Simulation summary

1. gas-phase reaction GeCl3(NHiPr) → GeCl3 + NHiPr: ωB97M(2)//PBE0-D3(BJ) (remark: not checked against measurements) bond dissociation enthalpy at 298 K 342.5 kJ/mol
2. gas-phase reaction GaCl2(NCO) → GaCl2 + NCO: r2SCAN-D4//PBE0-D3(BJ) (remark: not checked against measurements) bond dissociation enthalpy at 298 K 383.7 kJ/mol
3. the gas-phase reaction Sn(NMe2)4 → Sn(NMe2)3 + NMe2: PBE0-D3(BJ) (remark: not checked against measurements) bond dissociation enthalpy at 298 K 210.8 kJ/mol, reaction entropy at 298 K and 1 bar 204 J/(mol K)
4. gas-phase reaction Cu(hfac)(CNMe) → Cu(hfac) + CNMe, CNMe: methyl isocyanide, hfac: hexafluoroacetylacetonato: ωB97M(2)//PBE0-D3(BJ) (remark: this method missed its lab check) bond dissociation enthalpy at 298 K 208.4 kJ/mol
5. gas-phase reaction Li(EtCp) → Li + EtCp: ωB97M(2)//PBE0-D3(BJ) (remark: not checked against measurements) bond dissociation enthalpy at 298 K 345.7 kJ/mol
6. gas-phase reaction AlH2(OEt) → AlH(OEt) + H: PBE0-D3(BJ) (remark: not checked against measurements) bond dissociation enthalpy at 298 K 332.6 kJ/mol, reaction entropy at 298 K and 1 bar 117 J/(mol K)
7. gas-phase reaction V(tBu)Cl3 → VCl3 + tBu: CCSD(T)//PBE0-D3(BJ) (remark: the program warned about an electronic state) bond dissociation enthalpy at 298 K 201.1 kJ/mol
8. gas-phase reaction WOF4(NMe3) → WOF4 + NMe3: ωB97M-V//PBE0-D3(BJ) (remark: this method missed its lab check) bond dissociation enthalpy at 298 K 112.7 kJ/mol, Gibbs energy of reaction at 298 K and 1 bar 64 kJ/mol, Gibbs energy of reaction at 500 K and 1 bar 31 kJ/mol, Gibbs energy of reaction at 700 K and 1 bar -1 kJ/mol
9. gas-phase reaction SMe → S + Me: PBE0-D3(BJ) (remark: not checked against measurements) bond dissociation enthalpy at 298 K 312.2 kJ/mol, reaction entropy at 298 K and 1 bar 118 J/(mol K)
10. gas-phase reaction Ga(iPr)Cl2 → GaCl2 + iPr: CCSD(T)//PBE0-D3(BJ) (remark: not checked against measurements) bond dissociation enthalpy at 298 K 291.9 kJ/mol
11. gas-phase reaction SbMe2Et → SbMe2 + Et: PBE0-D3(BJ) bond dissociation enthalpy at 298 K 226.3 kJ/mol, reaction entropy at 298 K and 1 bar 179 J/(mol K)
12. gas-phase reaction Si(NMe2)3(OPh) → Si(NMe2)3 + OPh: r2SCAN-D4//PBE0-D3(BJ) (remark: not checked against measurements) bond dissociation enthalpy at 298 K 406.4 kJ/mol
13. gas-phase reaction YCp3(py) → YCp3 + pyridine, py: pyridine: ωB97M-V//PBE0-D3(BJ) (remark: not checked against measurements) bond dissociation enthalpy at 298 K 75.0 kJ/mol, Gibbs energy of reaction at 298 K and 1 bar 28 kJ/mol, Gibbs energy of reaction at 500 K and 1 bar -6 kJ/mol, Gibbs energy of reaction at 700 K and 1 bar -39 kJ/mol
14. the gas-phase reaction Pb(NEtMe)4 → Pb(NEtMe)3 + NEtMe: r2SCAN-D4//PBE0-D3(BJ) (remark: not checked against measurements) bond dissociation enthalpy at 298 K 53.0 kJ/mol
15. the gas-phase reaction TeMe(NiPr2) → TeMe + NiPr2: CCSD(T)//PBE0-D3(BJ) (remark: not checked against measurements; spin-orbit coupling is treated only roughly) bond dissociation enthalpy at 298 K 172.0 kJ/mol
16. gas-phase reaction Fe(CO)4(SMe2) → Fe(CO)4 + Me2S: ωB97M(2)//PBE0-D3(BJ) (remark: this method missed its lab check; far from the other functionals; a ground state's spin is unsure) bond dissociation enthalpy at 298 K 220.3 kJ/mol
17. gas-phase reaction SnCl3(NHtBu) → SnCl3 + NHtBu: r2SCAN-D4//PBE0-D3(BJ) (remark: not checked against measurements) bond dissociation enthalpy at 298 K 253.0 kJ/mol
18. gas-phase reaction TiCl3(StBu) → TiCl3 + StBu: ωB97M-V//PBE0-D3(BJ) (remark: not checked against measurements; unsure, as CCSD(T) disagrees) bond dissociation enthalpy at 298 K 240.3 kJ/mol, Gibbs energy of reaction at 298 K and 1 bar 187 kJ/mol, Gibbs energy of reaction at 500 K and 1 bar 149 kJ/mol, Gibbs energy of reaction at 700 K and 1 bar 112 kJ/mol
19. gas-phase reaction Si(NHEt)(OMe)3 → Si(OMe)3 + NHEt: PBE0-D3(BJ) (remark: not checked against measurements) bond dissociation enthalpy at 298 K 433.7 kJ/mol, reaction entropy at 298 K and 1 bar 190 J/(mol K)
20. gas-phase reaction Cr(acac)3 → Cr(acac)2 + acac, acac: acetylacetonato: ωB97M-V//PBE0-D3(BJ) (remark: not checked against measurements) bond dissociation enthalpy at 298 K 315.0 kJ/mol, Gibbs energy of reaction at 298 K and 1 bar 247 kJ/mol, Gibbs energy of reaction at 500 K and 1 bar 199 kJ/mol, Gibbs energy of reaction at 700 K and 1 bar 152 kJ/mol
21. gas-phase reaction SnCl2(NH3) → SnCl2 + NH3: r2SCAN-D4//PBE0-D3(BJ) (remark: not checked against measurements) bond dissociation enthalpy at 298 K 92.0 kJ/mol
22. the gas-phase reaction Hf(NMe2)3(NSi2H6) → Hf(NMe2)3 + NSi2H6, NSi2H6: disilylamido: CCSD(T)//PBE0-D3(BJ) (remark: not checked against measurements) bond dissociation enthalpy at 298 K 501.1 kJ/mol
23. the gas-phase reaction TePhCl → TeCl + Ph: CCSD(T)//PBE0-D3(BJ) (remark: not checked against measurements; spin-orbit coupling is treated only roughly) bond dissociation enthalpy at 298 K 267.4 kJ/mol
24. gas-phase reaction Ge(guan)2 → Ge(guan) + guan, guan: N,N'-diisopropyl-2-dimethylamidoguanidinato: r2SCAN-D4//PBE0-D3(BJ) (remark: not checked against measurements) bond dissociation enthalpy at 298 K 262.8 kJ/mol